At the HSE06 level, a (0 0 1)-oriented surface of Ga<sub>4</sub>SiO<sub>8</sub> in C2/m (film 22.6 angstroms in thickness) shows a theoretical band-gap energy of 2.9 eV.